According to r²SCAN, Cu2 Hg1 S1 Sn1 Te3 [Cm] (+2% uniaxial deformation along [010]) has a unit-cell parameter a of 8.604 Å, a cell length b of 8.804 Å, a c lattice constant of 7.289 Å, a ρ_calc of 6.370 g/cm³, an avg. NN distance rNN of 2.486 Å and a d_min(Hg–first shell) of 2.685 Å. According to r²SCAN, Ge1 S2 Sb2 Te2 [Pmm2] has a unit-cell parameter a of 5.745 Å, a cell length b of 5.962 Å, a c lattice constant of 12.06 Å, a ρ_calc of 5.109 g/cm³ and an avg. NN distance rNN of 2.585 Å. According to r²SCAN, Al2 As1 In3 P4 [R3m] has a unit-cell parameter a of 4.075 Å, a c lattice constant of 50.10 Å, a ρ_calc of 4.129 g/cm³ and an avg. NN distance rNN of 2.451 Å. According to r2SCAN+rVV10, Mo2 S2 Se4 Ti1 [P3m1] (P = 0.5 GPa) has a unit-cell parameter a of 3.349 Å, a c lattice constant of 18.30 Å, a ρ_calc of 5.793 g/cm³, an avg. NN distance rNN of 2.483 Å and an avg. NN distance at the Mo site (6 neighbors) of 2.519 Å. At the GGA-PBEsol level, LaCeCu2Si2 [P-6m2] shows a unit-cell parameter a of 4.157 Å, a c lattice constant of 15.96 Å, a ρ_calc of 6.427 g/cm³ and an avg. NN distance rNN of 2.632 Å. At the r²SCAN level, dizirconium silicide (Zr2Si) [Pnma] (+2.4% (001) biaxial strain) shows a unit-cell parameter a of 7.278 Å, a cell length b of 3.980 Å, a c lattice constant of 8.470 Å, a ρ_calc of 5.700 g/cm³, an avg. NN distance rNN of 2.771 Å and a d_min(Zr–first shell) of 2.713 Å. As measured, unstrained Zr2Si (C16, I4/mcm) has a density of 6 g/cm³. At the r2SCAN+D3(BJ) level, NbSn2S2Se4 [P3m1] (-2.4% biaxial strain in the (0001) plane) shows a unit-cell parameter a of 3.517 Å, a c lattice constant of 19.29 Å, a ρ_calc of 5.710 g/cm³, an avg. NN distance rNN of 2.630 Å, a d_min(Se–first shell) of 2.679 Å and a longest Se bond length in the first coordination shell of 3.506 Å. At the HSE06+D3 level, C2HgN2 [I-42d] shows a unit-cell parameter a of 9.640 Å, a c lattice constant of 8.994 Å, a ρ_calc of 4.015 g/cm³, an avg. NN distance rNN of 1.332 Å, a d_min(N–first shell) of 1.155 Å and a longest N bond length in the first coordination shell of 1.155 Å. When C2HgN2 (I-42d) is measured, a = 9.643, c = 8.88 Å (tetragonal) and the density is 3.996 g/cm³.